First-principles data

formula	space group	case	functional	remark	⁶⁹Ga A-tensor eigenvalue of least magnitude [MHz]	intermediate-magnitude principal value of the ⁶⁹Ga hyperfine tensor [MHz]	⁶⁹Ga A-tensor eigenvalue of largest magnitude [MHz]
wurtzite GaN	-	Be-for-Ga substitution adjacent to a vacant Ga site (BeGa–VGa), charge -2, spin 1, about C1 symmetry, nucleus: Ga with 4 N at 1.92 to 1.99 Å, 3.74 Å from the atom with the most spin	hybrid DFT (HSE06)	the isotropic part lacks core polarization	-47.9	-48.9	-49.4
β-Ga2O3	C2/m	C on O's site next to Cl on O's site, charge 0, spin 1/2, on the O site with 3 Ga at a mean 1.91 Å and the O site with 4 Ga at a mean 2.01 Å, about Cs symmetry, nucleus: Ga with 3 O at 1.84 to 1.88 Å and 1 C at 1.91 Å, 1.91 Å from the atom with the most spin	hybrid DFT (HSE06)	this charge is never the stable one; the isotropic part lacks core polarization	-115	-134	-136